DFT results

We ran r2SCAN+U on Pb2FeTaO6 (space group R3) and found that its computed energy gap is 2.41 eV.
We ran DD-r2SCANH with spin-orbit coupling on TiZnNa₂S₄ (space group I4̄) and found that its computed energy gap is 3.62 eV.